Computed values

* AlTi$_4$CN$_2$ [P6$_3$/mmc], Al-site Pb, dopant: Pb, 12.5%: OFR2 DOS near E$_F$ (about ±0.4 eV) 0.401 states/eV per atom
* 2H-molybdenum diselenide, Mo-site Pd, substituted fraction x = 1/8: r²SCAN+D3(BJ) a-axis lattice constant 3.312 Å, c-axis length 13.00 Å, avg. dopant–NN distance (6 neighbors) 2.607 Å, change in cell volume per atom 1.035 %
* AuSr$_8$P$_5$ [I$\bar{4}$], neutral vacant P site (site 1 of 2), 28-atom supercell, referenced to the pure elements: optB88-vdW (remark: doubtful: it includes the strain energy of another functional's geometry) E$_f$ 3.40 eV
* GaAuTi$_4$C$_2$ [P$\bar{6}$m2], neutral vacant Ti site (site 2 of 2), 32 atoms per supercell: v2-sregTM (remark: doubtful: the average over energy may be far from the value at the Fermi level itself, and can even change the other way) DOS near E$_F$ (about ±0.4 eV) 0.576 states/eV per atom
* IrCu3Al6 [P3m1], (11-20) surface, 4.1 Å film: PBEsol DOS near E$_F$ (about ±0.2 eV) 0.493 states/eV per atom
* In$_7$Te$_{10}$ [R32], In-site Pb (site 1 of 3), substituted fraction x = 1/14: PBEsol (remark: doubtful: the moment doesn't fit the electron count, so bands are partly filled on this k-mesh) total magnetic moment per cell 0.707 μ_B, highest spin magnetic moment among all atomic sites 0.072 μ_B
* Sn$_2$AgAu [P2$_1$/m], (010) slab, slab thickness = 6.5 Å: PBEsol specific surface energy 0.74 J m-2
* YFe2Ga2C [P4/mmm], La substituting for Y, 1 in 4: r2SCAN a-axis lattice constant 3.847 Å, c-axis length 5.559 Å, avg. dopant–NN distance (18 neighbors) 3.162 Å, change in cell volume per atom 1.887 %
* GaIr$_4$Y$_4$ [C2/m], neutral Ga on the Ir site (9-fold site), 27-atom supercell, referenced to the pure elements: PET-OMAD-S (machine-learned potential) E$_f$ 0.06 eV
* ZnMg$_5$O$_6$ [R32], Zn-site In, substituted fraction x = 1/4: r2SCAN substitutional energy 2.18 eV
* TiNb2Ge6 [C222]: MACE-MPA-0 (machine-learned potential) atomic volume 16.3 Å3/atom
* In$_6$Ag$_6$Ca [C2/m], neutral vacant In site (site 2 of 3), 26-atom supercell, referenced to the pure elements: SOGGA (remark: doubtful: it includes the strain energy of another functional's geometry) E$_f$ 1.41 eV
* Al$_2$Zr$_5$Sb [Fmmm], neutral vacant Al site, 32 atoms per supercell: r2SCAN (remark: doubtful: the average over energy may be far from the value at the Fermi level itself, and can even change the other way) DOS near E$_F$ (about ±0.4 eV) 0.982 states/eV per atom
* Fe$_2$LaCaO$_6$ [Pmn2$_1$], La-site Y, substituted fraction x = 1/4: r2SCAN a-axis lattice constant 7.648 Å, lattice parameter b 5.462 Å, c-axis length 5.397 Å, avg. dopant–NN distance (12 neighbors) 2.662 Å, change in cell volume per atom -0.762 %
* Zr4AuGa [P4/mcc]: PBEsol E$_{form}$ -0.44 eV per atom
* W$_2$Ta$_2$S$_7$Te [P1], Ta-site Sc (4-fold site), substituted fraction x = 1/4: LDA (remark: doubtful: it includes the strain energy of another functional's geometry) substitutional energy -0.20 eV
* Sc4In3N7 [Imm2], Pb substituting for In (site 3 of 3), 1 in 6: TM (remark: doubtful: it includes the strain energy of another functional's geometry) substitutional energy 2.40 eV
* MnNaRb$_2$O$_4$ [P2$_1$/m], (010) slab, slab thickness = 8.9 Å: PBEsol highest spin magnetic moment among all atomic sites 1.452 μ_B
* Ni$_3$Pd$_3$Fe$_2$ [Pmmm], Ni-site Zn (site 2 of 3), substituted fraction x = 1/12: r2SCAN a-axis lattice constant 3.638 Å, lattice parameter b 3.773 Å, c-axis length 7.446 Å, avg. dopant–NN distance (12 neighbors) 2.621 Å, change in cell volume per atom 0.666 %
* Ti4Cr3N7 [I4mm]: HSE06 (remark: not the ground state) highest spin magnetic moment among all atomic sites 2.493 μ_B
* VMgI$_4$ [P2/m]: HISS electron band mass 0.47 m_e
* La3Pt4 [R-3], Lu substituting for La, 1 in 12: r²SCAN+SOC (remark: doubtful: it includes the strain energy of another functional's geometry) substitutional energy -0.01 eV
* Al$_2$Pt$_2$Ba [P4/nmm], (100) slab, slab thickness = 6.6 Å: r2SCAN specific surface energy 0.86 J m-2
* GaMnGe [P4/nmm]: r²SCAN+rVV10 DOS near E$_F$ (about ±0.4 eV) 0.456 states/eV per atom, spin polarisation of the electronic states near the Fermi level -21.07 %, highest spin magnetic moment among all atomic sites 3.365 μ_B; vs experiment: ordered moment 1.66 μB (Cu2Sb type, for Mn, M(I) site)
* NbYN$_2$ [P6$_3$/mmc], (11$\bar{2}$0) slab, slab thickness = 6.3 Å: HISS (remark: doubtful: it includes the strain energy of another functional's geometry) specific surface energy 2.46 J m-2
* In$_2$Na$_2$SiS$_6$ [Cc], neutral vacant Na site (5-fold site), 44 atoms per supercell: r2SCAN total magnetic moment per cell 1 μ_B, highest spin magnetic moment among all atomic sites 0.309 μ_B
* antifluorite magnesium germanide [Fm$\bar{3}$m]: r2SCAN a-axis lattice constant 6.366 Å; vs experiment: a = 6.39 Å
* Cs$_2$Sb [Pnma], (010) slab, slab thickness = 9.5 Å: r2SCAN specific surface energy 0.26 J m-2
* RhGe4 [P3121], (10-10) surface, 14.3 Å film: HISS calculated band gap 0.00 eV; vs experiment: bulk RhGe4 (hexagonal, P3121): band gap 0 eV (a metal, no gap)
* Cd5Se2Te3 [Cm], I substituting for Se, 1 in 6: r²SCAN+SOC (remark: doubtful: it includes the strain energy of another functional's geometry) substitutional energy 1.19 eV
* Al$_2$CrNb$_3$C$_2$ [P3m1], Al-site Zn (15-fold site), substituted fraction x = 1/8: rMS-RPBEl (remark: doubtful: it includes the strain energy of another functional's geometry) substitutional energy 0.54 eV
* Pd$_3$CoSe$_6$ [R$\bar{3}$]: PBEsol DOS near E$_F$ (about ±0.4 eV) 0.551 states/eV per atom, shear modulus (VRH average) 27.15 GPa, aggregate Young's modulus Y (VRH) 72.10 GPa, C$_{11}$ 130.6 GPa, C$_{12}$ 67.39 GPa, C$_{13}$ 46.66 GPa